Simulation summary

* a-HfO₂ with an OH site density of 6.7 sites/nm², reaction [C6H6N]* + Hf(NO3)4 → NO3* + [C6H6N]Hf(NO3)3 at a full inhibitor layer of aniline (bound by aniline + OH* → C6H6N* + H2O; 4.2 per nm²), lateral cell area: 1.19 nm²: optB88-vdW//r²SCAN+rVV10 (remark: not checked against measurements; one patch of a glass that a learned potential made) reaction energy (from the separated reactants to the adsorbed products) -0.99 eV, reaction energy (from the separated reactants to the separated products) 0.83 eV